{"compound": "AuCu3-type YPd3", "method": "r2SCAN meta-GGA", "D_calc [g cm⁻³]": 9.87, "energy relative to competing phases [meV per atom]": -109, "cohesive energy of the solid [eV atom⁻¹]": 4.99, "DOS(E_F) [per eV per atom]": 0.31}
{"compound": "KZrSe2F", "space_group": "P21/m", "method": "r²SCAN+rVV10", "cell volume per atom [Å3/atom]": 24.8}